scalar-relativistic r²SCAN run on Br + Ba system (two neutral atoms in free space), state: lowest found, ratio: interaction energy / unscreened nuclear repulsion energy (remark: not checked against measurements) finished: screening function at an interatomic distance of 0.7 Å = 0.0236, screening function at an interatomic distance of 0.8 Å = 0.0164, screening function at an interatomic distance of 0.9 Å = 0.0117, screening function at an interatomic distance of 1 Å = 0.00867, screening function at an interatomic distance of 1.1 Å = 0.00653, screening function at an interatomic distance of 1.2 Å = 0.00493
scalar-relativistic r²SCAN run on Co + Ni system (two neutral atoms in free space), state: lowest found, ratio: interaction energy / unscreened nuclear repulsion energy (remark: not checked against measurements) finished: screening function at an interatomic distance of 0.6 Å = 0.0333, screening function at an interatomic distance of 0.7 Å = 0.0216